Simulation summary

Q: What does r2SCAN give for La2Pd4Al3Si [P-4m2] (+0.8% biaxial strain in the (100) plane)?
A: The cell length c is 10.16 Å, the mass density is 6.910 g/cm³, the mean nearest-neighbour (NN) spacing is 2.672 Å, the shortest Pd–neighbor distance in the first coordination shell is 2.509 Å, the longest Pd bond length in the first coordination shell is 2.575 Å and the strain perpendicular to the (100) plane is -0.792 %.